At the r2SCAN meta-GGA level, LaYN₂ (lanthanum yttrium nitride) (P4/mmm) shows a mixing enthalpy with respect to Fm3̄m LaN and Fm3̄m YN of 95.39 meV per atom.